Calculations on Ga3AlNAs3 (Cm, No. 8) with DFT-PBE yield a mean shortest distance from Ga to any other atom of 2.048 Å and a mean shortest distance from Al to any other atom of 1.926 Å.